Calculated properties

crystal & symmetry & system & theory & remark & isotropic ²⁹Si hyperfine coupling a [MHz] & axial ²⁹Si hyperfine coupling b (A∥ = a + 2b) [MHz] \\
\hline
diamond cubic Si & Fd-3m & As on Si's site next to Zn on Si's site, charge +1, spin 1, about C3v symmetry, nucleus: Si with 4 Si at 2.35 to 2.36 Å, 7.7 Å from the atom with the most spin, mean of 6 alike & HSE & the ground state is unsure; probably depends on the cell's size; the isotropic part lacks core polarization & -1.22 & -1.14 \\